Calculated properties

Crystal & Space group & Theory & Bulk modulus [GPa] \\
\hline
monoclinic Al$_{8}$Pd$_{2}$Sr & C2/m, #12 & r2SCAN meta-GGA & 92 \\